monoclinic (P21/c) HfO2 (clamped to the polar phase's (001) plane at 0% biaxial strain, in its own lowest orientation) was studied in DFT-LDA (remark: not checked against measurements), where its orientationally averaged static dielectric constant, clamped cell equals 17.5, its static ε_zz at fixed strain, z along the film normal, the long axis along z and the twofold axis normal to z equals 14.5, its mean high-frequency relative permittivity equals 5.01, its smallest eigenvalue of the static ε_r tensor at zero strain change equals 14.2, its middle principal static relative permittivity at fixed strain equals 18.5 and its largest principal static relative permittivity ε^S equals 19.7. A Zn atom (bonded to 4 O; 2.47 Å from the defect) at interstitial H (charge -1; as a hydroxyl; nearest metals Ga at 2.4 Å, Zn at 2.5 Å, Zn at 2.5 Å, In at 2.6 Å and Ga at 2.8 Å) in amorphous In-Ga-Zn-O (In:Ga:Zn = 1:2:1) was studied in HSE06 on r2SCAN geometries (remark: such values missed their lab check; a learned potential made the glass; metals trap two of the electrons, and in HSE06 such forms are almost never as stable as charge +1), where its electric quadrupole interaction constant C_Q(⁶⁷Zn) equals -20.8 MHz. A rhenium dopant on a silicon site in GeSi3 (P-4m2) (at the 1c lattice site of an ordered alloy, surrounded by 4 silicon atoms averaging 2.36 Å from the site) was studied in r2SCAN with HSE06 band edges (remark: spin-orbit coupling matters here, and is left out; less sure for a partly filled d or f shell; this method missed its lab check), where its (0/1-) charge transition level above the VBM equals 0.32 eV and its (0/1-) charge transition level below the CBM equals 0.60 eV. Cl on O's site next to N on O's site in beta-Ga2O3 (C2/m) (in its lowest form at each charge) was studied in hybrid DFT (HSE06) (remark: the supercell may bias an open shell's anisotropy; its two charges lie on unlike sites or axes; not checked against measurements), where its thermodynamic transition level ε(+1/0) relative to the valence band maximum at a hydrostatic volumetric strain of -1.5% equals 1.856 eV, its thermodynamic transition level ε(+1/0) relative to the valence band maximum at a hydrostatic volumetric strain of +1.5% equals 1.841 eV, its Fermi level above E_V at which the stable charge state changes between +1 and 0, with -2% biaxial strain in the (001) plane equals 1.832 eV, its Fermi level above E_V at which the stable charge state changes between +1 and 0, with +2% biaxial strain in the (001) plane equals 1.795 eV, its ε(+1/0) − E_VBM under [100] uniaxial stress at -1% strain equals 1.862 eV and its ε(+1/0) − E_VBM under [100] uniaxial stress at +1% strain equals 1.830 eV. An O atom (neighbours Zn at 1.89 Å (which has 4 O), In at 2.03 Å (4 O), In at 2.06 Å (6 O); 3.86 Å from the defect) at an O vacancy (charge +1; the missing O was bonded to 1 In, 1 Ga and 1 Zn; nearest metals In at 2.1 Å, Ga at 2.2 Å, Zn at 2.4 Å, Zn at 3.2 Å and Ga at 3.2 Å) in amorphous In-Ga-Zn-O (In:Ga:Zn = 1:3:6) was studied in DFT (r2SCAN) (remark: a learned potential made the glass; it may ionize in a larger cell; this form is never the stable one in HSE06), where its l = 0 component of the spin population in the atom's PAW augmentation sphere equals 0.004 electrons and its p spin population ρ_p inside the atom's PAW sphere equals 0.038 electrons. Within r2SCAN ΔSCF on r2SCAN+rVV10 geometries, a Si atom (bonded to 3 N, and to Ni of the surface) of intact adsorbed SiH(NMe2)3 on clean NiSi(010) (Pnma setting, b the shortest axis) (coverage 0.89 × 10¹⁴ cm⁻²) (remark: not checked against measurements; the thin slab distorts; the surface is metastable, as it has a lower form; at best metastable, as a reacted form is lower) is found to have a core-level Si 2p3/2 binding-energy shift (relative to Si bonded to H and 3 N in gaseous SiH(NMe2)3, after adding the adsorbate-free surface's work function) of 0.06 eV, an initial-state part of the Si 2p3/2 shift (relative to Si bonded to H and 3 N in gaseous SiH(NMe2)3, after adding the adsorbate-free surface's work function) of 2.44 eV and a final-state (screening) part of the Si 2p3/2 shift (relative to Si bonded to H and 3 N in gaseous SiH(NMe2)3, after adding the adsorbate-free surface's work function) of -2.38 eV. Within rev-vdW-DF2, an adlayer of dmap on Al/Ni-terminated NiAl(110) (0.94 nm² cell, dmap: 1-dimethylamino-2-propoxide) (remark: the surface itself rearranges; a forced packing, past saturation) is found to have an eΦ at an adsorbate coverage of 5.3 per nm² of 3.64 eV and an adsorbate Bader charge, averaged over the adlayer, at 5.3 adsorbates/nm² of -0.83 e. Within DFT (PBEsol), wurtzite AlN alloyed with B and Gd at 4.17% and 4.17% of the cation sites, respectively (0 GPa, Al44B2Gd2N48 quasirandom supercell, single configuration) (remark: not checked against measurements) is found to have a cell parameter a of 3.120 Å and a lattice constant c of 4.989 Å. Within RPBE, carbon at an interstitial site in trinickel silicide (Pm-3m) (remark: not checked against measurements) is found to have a formation energy above that of the most favorable C site, at the Ni-rich extreme where the formation energy of a native defect falls to zero of 0.00 eV, a formation energy above that of the most favorable C site, at the Si-rich extreme where the formation energy of a native defect falls to zero of 0.00 eV and a formation energy above that of the most favorable C site, for chemical potentials at the middle of their allowed range of 0.00 eV. Within scalar-relativistic LDA, the Sb + Te system (two neutral atoms in free space) (lowest-energy state found, with respect to the isolated atoms) (remark: not checked against measurements) is found to have an interaction energy ΔE_int at 1.4 Å of 55.67 eV, an interaction energy ΔE_int at 1.5 Å of 36.72 eV, an interaction energy ΔE_int at 1.6 Å of 23.64 eV, an interaction energy ΔE_int at 1.8 Å of 8.119 eV, an interaction energy ΔE_int at 2 Å of 0.661 eV and an interaction energy ΔE_int at 2.2 Å of -2.641 eV. Within r2SCAN-D4//PBE0-D3(BJ), the gas-phase reaction PdCp2 + H2O → PdCp(OH) + CpH (remark: not checked against measurements; a ground state's spin is unsure) is found to have a molar enthalpy of reaction, Δ_rH_m, at 298 K of 119.7 kJ mol⁻¹. Within rev-vdW-DF2 on r2SCAN+rVV10 geometries, the reaction Si-CH3 + NH3 → Si-NH2 + CH4 of one molecule with one Si-CH3 bond in hydrogenated amorphous silicon carbonitride (SiCN:H) with 39% H (modelled as Si36N22C28H54) (at one 1.87 Å bond picked as typical, with the attacked Si bonded to 2 N and 2 C, and the leaving C to 3 H and 1 Si at angles of 107°, 111° and 115° to the bond) (remark: not checked against measurements; the glass is a bond-switching model; other bonds change too) is found to have an energy of the pre-reaction complex relative to the gas-phase molecule and the bare glass of 1.09 eV.